A substitutional Ir impurity at the Al site in AlN glass was studied in HSE06 (remark: this method missed its lab check in oxides; a learned potential made the glass; only 3 of 6 sites gave a value), where its standard deviation over sites of the vertical level above valence band (charge +1 to +2) equals 0.25 eV.
O vacancy in amorphous Si2N2O was studied in HSE06 (remark: this method missed its lab check in oxides; a learned potential made the glass; only 6 of 12 sites gave a value), where its standard deviation over sites of the vertical level above valence band (charge +1 to +2) equals 0.46 eV.
Within HSE06, a substitutional Ni impurity at the Hf site in HfSiO4 glass (remark: this method missed its lab check; a learned potential made the glass; often inside a band) is found to have a standard deviation over sites of the vertical level above valence band (charge -2 to -3) of 0.26 eV.